## Al₅As₃S₃ (space group Pmm2), Mn substituting for Al (Mn(Al)), lattice site 2h, frac. coords 0.5 0.18 0.5, in the growth limit where the defect forms most readily
r2SCAN with HSE06 band edges results
ΔEf(q = +1) with the Fermi energy at the VBM: 1.21 eV
ΔEf(q = 0) with the Fermi energy at the VBM: 1.24 eV

## C₃H₁₂NNaO₈P₂ (space group P1̄), S substituting for O (S(O)), Wyckoff 2i, x = 0.36, y = 0.3, z = 0.97, at equilibrium with the decomposition phases
r2SCAN+rVV10 with HSE06 band edges results
remark: further charges may be stable
ΔEf(q = 0) with the Fermi energy at the VBM: 0.41 eV

## LaV2O6(IO3) (space group Pbcm), Tm on La's site, in equilibrium with the phases into which the crystal would decompose
r2SCAN with HSE06 band edges results
ΔEf(q = 0) with the Fermi energy at the VBM: 0.66 eV

## ZnSn₂O₅ (space group Cmcm), Al substituting for Zn (Al(Zn)), growth conditions most conducive to defect formation
r2SCAN with HSE06 band edges results
remark: further charges may be stable
ΔEf(q = 0) with the Fermi energy at the VBM: 0.46 eV

## Al₂SbAs (space group P4̄m2), Mn substituting for Al (Mn(Al)), growth conditions most conducive to defect formation
r2SCAN+rVV10 with HSE06 band edges results
ΔEf(q = 0) with the Fermi energy at the VBM: 0.95 eV

## CaTa₂O(P₄O₁₃)(P₂O₇) (space group C2/m), La substituting for Ca (La(Ca)), growth conditions most conducive to defect formation
r2SCAN with HSE06 band edges results
remark: further charges may be stable
ΔEf(q = 0) with the Fermi energy at the VBM: 0.83 eV

## LN-type ZnTiO₃, Ti monovacancy (V(Ti)), growth conditions most conducive to defect formation
r2SCAN with HSE06 band edges results
ΔEf(q = +4) with the Fermi energy at the VBM: 2.25 eV

## YSnF₇ (space group P2₁/c), Sn on the Y site (Sn(Y)), growth conditions most conducive to defect formation
r2SCAN with HSE06 band edges results
ΔEf(q = 0) with the Fermi energy at the VBM: 0.68 eV

## Cd₃ZnSe₄ (space group P4̄3m), Cd interstitial (Cdᵢ), growth conditions most conducive to defect formation
r2SCAN+rVV10 with HSE06 band edges results
remark: further charges may be stable
ΔEf(q = +2) with the Fermi energy at the VBM: -1.12 eV
ΔEf(q = +1) with the Fermi energy at the VBM: 0.51 eV

## In3AlO6 (space group R-3), Co on In's site, in the growth that favours it most
r2SCAN with HSE06 band edges results
remark: further charges may be stable
ΔEf(q = +4) with the Fermi energy at the VBM: 0.11 eV
ΔEf(q = +3) with the Fermi energy at the VBM: -0.14 eV

## CuAuGa2O4 (space group P-6m2), Ba on Au's site, in the growth that favours it most
r2SCAN with HSE06 band edges results
remark: further charges may be stable
ΔEf(q = +1) with the Fermi energy at the VBM: 1.68 eV
ΔEf(q = 0) with the Fermi energy at the VBM: 3.12 eV

## ZnSb₂O₆ (space group P4₂/mnm), Pr substituting for Zn (Pr(Zn)), growth conditions most conducive to defect formation
r2SCAN with HSE06 band edges results
remark: further charges may be stable
ΔEf(q = +1) with the Fermi energy at the VBM: -0.14 eV

## MgZn2(AsO4)2 (space group P21/c), V on Mg's site, in the growth that favours it most
r2SCAN with HSE06 band edges results
remark: further charges may be stable
ΔEf(q = -3) with the Fermi energy at the VBM: 15.89 eV

## Ba3(BO3)P (space group P63/mmc), Gd on Ba's site, site 2b at 0 0 0.25, in the growth that favours it most
r2SCAN with HSE06 band edges results
remark: further charges may be stable
ΔEf(q = +1) with the Fermi energy at the VBM: -0.45 eV
ΔEf(q = 0) with the Fermi energy at the VBM: 1.77 eV

## HfTi₃O₈ (space group P1̄), Cr substituting for Hf (Cr(Hf)), growth conditions most conducive to defect formation
r2SCAN with HSE06 band edges results
ΔEf(q = +2) with the Fermi energy at the VBM: -1.56 eV
ΔEf(q = +1) with the Fermi energy at the VBM: -0.51 eV
ΔEf(q = 0) with the Fermi energy at the VBM: 0.82 eV
ΔEf(q = -1) with the Fermi energy at the VBM: 2.78 eV

## type-II clathrate Ge (space group Fd-3m), Sb on Ge's site, site 32e at 0.22 0.22 0.22, in the growth that favours it most
r2SCAN with HSE06 band edges results
remark: further charges may be stable
ΔEf(q = -1) with the Fermi energy at the VBM: 2.92 eV